Calculated properties

crystal  space group  case  functional  remark  result
(101)-oriented α-cristobalite SiO2 with a single-silanol surface concentration of 4.9 × 10¹⁴ cm⁻²  -  C atom (in C7H9Ru; bonded to 3 H and C) of the adsorbed product of the step O-H* + Ru(EtCp)(dmpd) → O-Ru(EtCp)* + Hdmpd (dmpd = 2,4-dimethylpentadienyl), adsorbate coverage of 0.61 per nm²  PBEsol ΔSCF on r2SCAN+rVV10 geometries  its lab check passed, but had no case like this; the product may have lower forms  EB(C 1s) (adsorbate-free surface E_vac = 0, calibrated to one experimental line) 290.13 eV
Pt2Al3 intermetallic  P-3m1  hop of a host Pt atom into an adjacent Pt vacancy, jump vector (1, 1, 0) in fractional coordinates, jump length 4.21 Å  r2SCAN + a wind-force scattering model  this method missed its lab check; its sign is often wrong in transition metals; the jump passes through an intermediate minimum  wind effective valence times resistivity, K, with the current parallel to the atomic jump (negative sign for a wind force along the electron flow) -488 μΩ·cm
H2S adsorbed on hydroxylated monoclinic ZrO2(-111), with 2.3 terminal OH, 2.3 bridging OH and 2.3 H2O per nm²  -  coverage 0.75 per nm², intact  RPBE-D3//r2SCAN+rVV10  not checked against measurements  adsorption energy (negative if bound) -0.53 eV
H⁺ elimination from GeH3(OH)⁺ in vacuum to yield GeH2(OH)  -  -  ωB97M-V//ωB97X-D3(BJ)  not checked against measurements  dissociation energy at 0 K 6.32 eV
isolated neutral Kr–Hg diatomic system  -  for the lowest-energy unrestricted determinant found  scalar-relativistic r2SCAN  -  net unpaired electron count at an internuclear distance of 1.5 Å 0.00; net unpaired electron count at an internuclear distance of 1.6 Å 0.00; net unpaired electron count at an internuclear distance of 1.8 Å 0.00; net unpaired electron count at an internuclear distance of 2 Å 0.00; net unpaired electron count at an internuclear distance of 2.2 Å 0.00; net unpaired electron count at an internuclear distance of 2.4 Å 0.00
fluorine interstitial (F_i) in a-InGaZnO4 quenched at a rate of 3 K/ps  -  at a site where it rests at charge -1 as a fluoride ion, with F bonded to Zn at 2.05 Å, Zn at 2.20 Å, In at 2.31 Å, In at 2.51 Å, Fermi level at the conduction band minimum, against ½F2  HSE  a learned potential made the glass; not checked against measurements; one site in one model; includes a lasting rearrangement of the glass  E_form, charge state -1 -2.93 eV
clean (110) surface of tungsten  -  reaction MoCl5 → MoCl4* + Cl* at a full inhibitor layer of butylamine (bound by BuNH2 → C4H10N* + ½ H2; 6.1 per nm²), supercell area of 1.48 nm²  optB88-vdW//r2SCAN+rVV10  not checked against measurements; the top may be a constrained point on the way into the layer  apparent activation energy relative to the separated reactants 1.63 eV; shift of the transition-state energy by the inhibitor, inhibited less uninhibited surface, each at its best site 7.63 eV
Hg  R-3m  r2SCAN structure  r2SCAN+SOC + Boltzmann transport with a constant relaxation time  the same calculation in r2SCAN missed its lab check on Hall coefficients for a constant mean free path; the lattice has imaginary phonons at 295 K in one or more functionals  ordinary Hall coefficient R0 at 295 K in a weak field parallel to a (negative for electron-like carriers) -0.797 ×10⁻¹⁰ m³/C; low-field ordinary Hall coeff. (295 K, B ∥ c, n-type negative) -0.632 ×10⁻¹⁰ m³/C; 295 K ordinary Hall coeff. (low field, avg. over directions, − for electrons, + for holes) -0.742 ×10⁻¹⁰ m³/C